Within r2SCAN-D4/SMD//B3LYP-D4 with no outer waters, the aqueous conversion of [Ba(OH)(H2O)7]⁺ (dodecahedral, singlet) to [Ba(OH)(H2O)5]⁺ (octahedral, singlet) (liquid water as the balancing species) (remark: not checked against measurements) is found to have a standard Gibbs energy difference (products − reactants) at 25 °C of 18.2 kJ mol⁻¹.

the aqueous conversion of [MoO(C6H5O7)(H2O)2] (distorted octahedral, doublet, ligand bound by 1 alcohol O and 2 carboxyl O, protonated at carboxyl O) to [MoO(C6H6O7)(OH)(H2O)] (octahedral, doublet, ligand bound by 1 alcohol OH and 2 carboxyl O, protonated at carboxyl O and coordinated alcohol O) (balanced by liquid water; ligand, in any protonation state: citrate) was studied in ωB97M-V/SMD//B3LYP-D4 with no outer waters (remark: not checked against measurements), where its standard Gibbs energy difference (products − reactants) at 25 °C equals 0.2 kJ mol⁻¹.